Relaxed structures from a DFT study of the etch step (*Ge)Si(OH)3 + HCl(g) → *GeH + SiCl(OH)3(g) (HCl breaking the last Si-Ge back bond) on Ge(111), with one H on each top Ge atom

They can include metastable forms, forms that only their symmetry keeps from distorting, and reference structures, such as a clean host or a free molecule. Many lattices were held, and may come from another functional. Learned potentials proposed many of the starting structures, and made any amorphous part.

A slab (1 Cl, 54 Ge, 21 H, 3 O and 1 Si atoms), relaxed in r2SCAN+rVV10 with the first 27 atoms held:
80
Lattice="11.9997 0 0 -5.9999 10.3921 0 0 0 27.5" pbc="T T F"
H 0 0 6
H 4 0 6
H 8 0 6
H -2 3.464 6
H 2 3.464 6
H 6 3.464 6
H -4 6.928 6
H 0 6.928 6
H 4 6.928 6
Ge 0 0 7.541
Ge 4 0 7.541
Ge 8 0 7.541
Ge -2 3.464 7.541
Ge 2 3.464 7.541
Ge 6 3.464 7.541
Ge -4 6.928 7.541
Ge 0 6.928 7.541
Ge 4 6.928 7.541
Ge 0 2.309 8.358
Ge 4 2.309 8.358
Ge 8 2.309 8.358
Ge -2 5.773 8.358
Ge 2 5.773 8.358
Ge 6 5.773 8.358
Ge -4 9.237 8.358
Ge 0 9.237 8.358
Ge 4 9.237 8.358
Ge -0.001 2.312 10.796
Ge 4.004 2.31 10.793
Ge 8.001 2.308 10.793
Ge -1.998 5.771 10.796
Ge 2 5.777 10.799
Ge 6.003 5.772 10.794
Ge -3.997 9.238 10.794
Ge 0.005 9.236 10.796
Ge 3.997 9.236 10.796
Ge 2.003 1.156 11.605
Ge 6.002 1.152 11.613
Ge 10.002 1.153 11.613
Ge 0.003 4.619 11.624
Ge 4.003 4.618 11.608
Ge 8.003 4.615 11.614
Ge -1.995 8.082 11.608
Ge 2.002 8.083 11.63
Ge 6.003 8.083 11.605
Ge 2.006 1.155 14.048
Ge 4.017 4.639 14.05
Ge 5.991 8.075 14.047
Ge 6.01 1.154 14.057
Ge 9.993 1.154 14.056
Ge -0.002 4.624 14.071
Ge 7.999 4.605 14.059
Ge -1.988 8.077 14.05
Ge 2.019 8.077 14.077
Ge 2.016 3.471 14.822
Ge -3.995 6.923 14.814
Ge -5.998 10.391 14.82
Ge -1.994 10.387 14.832
Ge -1.997 3.458 14.855
Ge 5.998 3.458 14.856
Ge 0.01 6.932 14.861
Ge 4.014 6.929 14.899
Ge 2.003 10.387 14.862
H 0.007 0.015 16.375
H 8.006 0.012 16.409
H 6.004 3.445 16.403
H 9.997 3.45 16.405
H 2.024 3.451 16.383
H -3.978 6.921 16.373
H -0.01 6.931 16.408
H -2.012 10.378 16.389
Si 4.064 6.848 17.278
H 2.589 5.169 17.477
H 6.266 6.422 17.579
H -4.205 9.457 17.75
O 5.401 6.043 17.768
O 2.747 6.057 17.813
O 3.943 8.355 17.886
H 4.762 8.789 18.147
Cl -4.725 8.84 18.747

A slab (1 Cl, 54 Ge, 21 H, 3 O and 1 Si atoms), relaxed in r2SCAN+rVV10 with the first 27 atoms held:
80
Lattice="11.9997 0 0 -5.9999 10.3921 0 0 0 27.5" pbc="T T F"
H 0 0 6
H 4 0 6
H 8 0 6
H -2 3.464 6
H 2 3.464 6
H 6 3.464 6
H -4 6.928 6
H 0 6.928 6
H 4 6.928 6
Ge 0 0 7.541
Ge 4 0 7.541
Ge 8 0 7.541
Ge -2 3.464 7.541
Ge 2 3.464 7.541
Ge 6 3.464 7.541
Ge -4 6.928 7.541
Ge 0 6.928 7.541
Ge 4 6.928 7.541
Ge 0 2.309 8.358
Ge 4 2.309 8.358
Ge 8 2.309 8.358
Ge -2 5.773 8.358
Ge 2 5.773 8.358
Ge 6 5.773 8.358
Ge -4 9.237 8.358
Ge 0 9.237 8.358
Ge 4 9.237 8.358
Ge 0 2.316 10.796
Ge 4.002 2.312 10.798
Ge 8 2.31 10.793
Ge -1.997 5.771 10.797
Ge 1.999 5.769 10.802
Ge 5.996 5.766 10.797
Ge -3.998 9.236 10.786
Ge -0.001 9.238 10.794
Ge 3.997 9.237 10.793
Ge 2.001 1.152 11.597
Ge 6.003 1.154 11.614
Ge 10.002 1.155 11.606
Ge 0.002 4.62 11.638
Ge 3.999 4.617 11.637
Ge 8.002 4.617 11.612
Ge -2 8.082 11.606
Ge 1.999 8.081 11.613
Ge 6.002 8.081 11.594
Ge 2.006 1.14 14.033
Ge 10.002 1.156 14.047
Ge -1.996 8.083 14.045
Ge 6.011 8.083 14.029
Ge 6.001 1.155 14.058
Ge -0.004 4.626 14.09
Ge 4.007 4.616 14.092
Ge 8.003 4.616 14.056
Ge 1.993 8.082 14.057
Ge 8.006 0 14.84
Ge 1.999 3.439 14.828
Ge -3.996 6.927 14.832
Ge 4.012 6.944 14.813
Ge -5.996 10.388 14.823
Ge -1.996 10.388 14.84
Ge 6.013 3.459 14.86
Ge 9.998 3.458 14.856
Ge -0.005 6.939 14.864
H 2.005 3.313 16.381
H 6.03 3.446 16.409
H 9.984 3.441 16.406
H 7.994 6.934 16.381
H -0.034 6.976 16.407
H 4.078 6.994 16.35
H -5.987 10.383 16.375
H -2.008 10.389 16.391
H 2.021 10.385 16.393
H 2.004 4.701 17.605
O 1.941 5.653 17.746
H 3.159 8.259 17.827
O 2.854 7.94 18.682
Cl 4.744 5.571 18.851
Si 2.832 6.338 18.913
O 2.185 6.021 20.361
H 2.687 6.254 21.144

A slab (1 Cl, 54 Ge, 21 H, 3 O and 1 Si atoms), relaxed in r2SCAN+rVV10 with the first 27 atoms held:
80
Lattice="11.9997 0 0 -5.9999 10.3921 0 0 0 27.5" pbc="T T F"
H 0 0 6
H 4 0 6
H 8 0 6
H -2 3.464 6
H 2 3.464 6
H 6 3.464 6
H -4 6.928 6
H 0 6.928 6
H 4 6.928 6
Ge 0 0 7.541
Ge 4 0 7.541
Ge 8 0 7.541
Ge -2 3.464 7.541
Ge 2 3.464 7.541
Ge 6 3.464 7.541
Ge -4 6.928 7.541
Ge 0 6.928 7.541
Ge 4 6.928 7.541
Ge 0 2.309 8.358
Ge 4 2.309 8.358
Ge 8 2.309 8.358
Ge -2 5.773 8.358
Ge 2 5.773 8.358
Ge 6 5.773 8.358
Ge -4 9.237 8.358
Ge 0 9.237 8.358
Ge 4 9.237 8.358
Ge 0 2.314 10.796
Ge 4.003 2.309 10.795
Ge 7.995 2.308 10.794
Ge -2 5.77 10.796
Ge 2 5.769 10.795
Ge 6 5.774 10.797
Ge -4.001 9.24 10.793
Ge -0.004 9.235 10.793
Ge 4.001 9.235 10.794
Ge 6.001 1.149 11.621
Ge 2.002 1.156 11.607
Ge 9.998 1.154 11.602
Ge 0.002 4.62 11.627
Ge 4.002 4.616 11.615
Ge 7.999 4.616 11.613
Ge -2.004 8.08 11.609
Ge 1.998 8.08 11.603
Ge 6.004 8.084 11.617
Ge 2.007 1.158 14.046
Ge 10.004 1.157 14.041
Ge -1.997 8.078 14.05
Ge 2.001 8.068 14.044
Ge 5.993 1.155 14.07
Ge 0.002 4.617 14.074
Ge 3.998 4.616 14.059
Ge 7.995 4.615 14.056
Ge 6.002 8.085 14.061
Ge 0.006 0.01 14.83
Ge 9.996 3.461 14.843
Ge -3.994 6.923 14.843
Ge 4.006 6.926 14.846
Ge -2.005 10.382 14.847
Ge 2.009 10.382 14.819
Ge 2.003 3.459 14.854
Ge 6 3.464 14.858
Ge -0.001 6.928 14.855
H -0.001 0.049 16.377
H 2.01 3.428 16.401
H 9.993 3.444 16.394
H 6.007 3.46 16.406
H -3.976 6.915 16.393
H -0.01 6.951 16.402
H -2.009 10.378 16.397
H 2.037 10.367 16.383
Si 3.985 6.936 17.209
H 3.466 9.149 17.405
O 2.601 6.176 17.617
O 4.062 8.493 17.787
O 5.232 6.164 17.913
H 6.029 6.671 18.118
H 5.672 8.937 18.413
H 2.529 5.821 18.509
Cl -5.078 8.872 18.802

A slab (1 Cl, 54 Ge, 21 H, 3 O and 1 Si atoms), relaxed in r2SCAN+rVV10 with the first 27 atoms held:
80
Lattice="11.9997 0 0 -5.9999 10.3921 0 0 0 27.5" pbc="T T F"
H 0 0 6
H 4 0 6
H 8 0 6
H -2 3.464 6
H 2 3.464 6
H 6 3.464 6
H -4 6.928 6
H 0 6.928 6
H 4 6.928 6
Ge 0 0 7.541
Ge 4 0 7.541
Ge 8 0 7.541
Ge -2 3.464 7.541
Ge 2 3.464 7.541
Ge 6 3.464 7.541
Ge -4 6.928 7.541
Ge 0 6.928 7.541
Ge 4 6.928 7.541
Ge 0 2.309 8.358
Ge 4 2.309 8.358
Ge 8 2.309 8.358
Ge -2 5.773 8.358
Ge 2 5.773 8.358
Ge 6 5.773 8.358
Ge -4 9.237 8.358
Ge 0 9.237 8.358
Ge 4 9.237 8.358
Ge 0.003 2.305 10.793
Ge 4.003 2.313 10.796
Ge 7.998 2.307 10.79
Ge -2 5.772 10.795
Ge 2.004 5.768 10.794
Ge 6.003 5.777 10.798
Ge -3.998 9.24 10.799
Ge -0.002 9.235 10.793
Ge 4.005 9.233 10.794
Ge 2.007 1.157 11.618
Ge 6.002 1.151 11.609
Ge 10 1.152 11.601
Ge 0.003 4.614 11.605
Ge 4.007 4.619 11.624
Ge 8.002 4.614 11.609
Ge -1.999 8.08 11.62
Ge 2.001 8.079 11.598
Ge 6.007 8.083 11.627
Ge 10.003 1.153 14.039
Ge 0.003 4.606 14.046
Ge 7.998 4.616 14.05
Ge 2.01 8.077 14.038
Ge 2.009 1.155 14.061
Ge 5.999 1.154 14.051
Ge 4.01 4.62 14.072
Ge -2.012 8.083 14.067
Ge 6.004 8.086 14.076
Ge 0.002 0.014 14.84
Ge 9.999 3.46 14.832
Ge 0.002 6.92 14.813
Ge 2.005 10.386 14.825
Ge 4.007 -0.001 14.854
Ge 2.006 3.464 14.85
Ge 6.01 3.456 14.858
Ge 4.002 6.93 14.862
Ge 7.999 6.914 14.861
H 4.021 0.006 16.402
H -0.006 0.071 16.385
H 6.031 3.428 16.403
H -1.991 3.453 16.384
H 1.994 3.474 16.403
H 0.005 6.9 16.373
H 8.009 6.884 16.406
H 2.025 10.371 16.381
Si 3.974 7.007 17.231
H 1.728 6.678 17.374
O 4.899 5.757 17.713
O 4.695 8.368 17.843
O 2.468 7.052 17.864
H 4.129 9.142 17.935
H 6.401 8.704 18.224
Cl -4.364 8.987 18.547
H 5.14 5.688 18.642

A slab (1 Cl, 54 Ge, 21 H, 3 O and 1 Si atoms), relaxed in r2SCAN+rVV10 with the first 27 atoms held:
80
Lattice="11.9997 0 0 -5.9999 10.3921 0 0 0 27.5" pbc="T T F"
H 0 0 6
H 4 0 6
H 8 0 6
H -2 3.464 6
H 2 3.464 6
H 6 3.464 6
H -4 6.928 6
H 0 6.928 6
H 4 6.928 6
Ge 0 0 7.541
Ge 4 0 7.541
Ge 8 0 7.541
Ge -2 3.464 7.541
Ge 2 3.464 7.541
Ge 6 3.464 7.541
Ge -4 6.928 7.541
Ge 0 6.928 7.541
Ge 4 6.928 7.541
Ge 0 2.309 8.358
Ge 4 2.309 8.358
Ge 8 2.309 8.358
Ge -2 5.773 8.358
Ge 2 5.773 8.358
Ge 6 5.773 8.358
Ge -4 9.237 8.358
Ge 0 9.237 8.358
Ge 4 9.237 8.358
Ge -0.002 2.309 10.796
Ge 3.999 2.306 10.793
Ge 7.997 2.311 10.795
Ge -2.004 5.773 10.795
Ge 1.999 5.772 10.794
Ge 6.002 5.775 10.796
Ge -4.001 9.239 10.794
Ge -0.001 9.238 10.792
Ge 4.003 9.236 10.795
Ge 2 1.155 11.614
Ge 6.001 1.152 11.613
Ge 9.997 1.153 11.611
Ge -0.001 4.619 11.611
Ge 4.002 4.615 11.603
Ge 7.999 4.617 11.624
Ge -1.999 8.083 11.608
Ge 2 8.083 11.604
Ge 6.005 8.083 11.619
Ge 4.01 4.622 14.043
Ge -2.003 8.08 14.05
Ge 2.007 8.07 14.044
Ge 2.002 1.147 14.06
Ge 5.996 1.155 14.057
Ge 10.006 1.156 14.053
Ge -0.006 4.623 14.055
Ge 7.996 4.618 14.07
Ge 6.001 8.081 14.064
Ge -1.999 3.462 14.849
Ge 2.004 3.467 14.82
Ge 0 6.932 14.842
Ge -1.996 10.384 14.847
Ge 2.005 10.383 14.823
Ge 0 0 14.85
Ge 5.999 3.459 14.859
Ge -3.996 6.926 14.856
Ge 4.004 6.922 14.853
H 0 0.03 16.396
H 5.989 3.442 16.405
H -1.987 3.452 16.399
H 2.01 3.474 16.381
H -3.959 6.932 16.403
H 0.001 6.933 16.391
H -1.994 10.38 16.396
H 2.009 10.372 16.384
Si 4.013 6.855 17.221
H 2.409 5.275 17.403
O 5.368 6.123 17.736
H 3.3 8.973 17.67
O 2.674 6.12 17.784
O 4.034 8.379 17.864
H 6.106 6.666 18.048
H 5.623 8.88 18.5
Cl 6.886 8.84 18.844
